Computed values

1. Cu₃Se₂ [R32]: HSEsol calculated band gap 0.0 eV
2. Pb₃Sn₂BeTe₆ [C2/m]: DFT (r2SCAN) calculated band gap 0.3 eV
3. RuTiTaO₆ [P4₂nm], (001) plane strained biaxially by -0.5%: PBEsol+DMFT calculated band gap 0.6 eV
4. CuSnCl₃ [Pm]: DFT-PBEsol calculated band gap 1.9 eV
5. Ba2Sr4TiO8 [I4/mmm]: DFT-PBEsol calculated band gap 2.6 eV
6. L12 TiRh₃, +5.4% shear, axes [110] and [001]: LAK calculated band gap 0.0 eV; vs experiment: unstrained TiRh3 (Pm-3m): band gap = 0 eV (a metal, no gap)
7. Si₃CO₈ [C2]: hybrid DFT (HSE06) calculated band gap 8.0 eV
8. MgMnSi [P4/nmm]: hybrid DFT (HSE06) calculated band gap 0.0 eV
9. 2H-LiTaSe2 [P63/mmc]: DFT-PBEsol calculated band gap 0.6 eV
10. Rb₄HfSe₄ [I4̄2m], (001) plane strained biaxially by +1.5%: GLLB-SC calculated band gap 5.4 eV
11. Mg₄CdSnS₆ [P2/m], in the Mg₄CdZnS₆ lattice: SCAN0 calculated band gap 2.0 eV
12. TaSn₂PtTe₈ [P3m1]: hybrid DFT (HSE06) calculated band gap 0.0 eV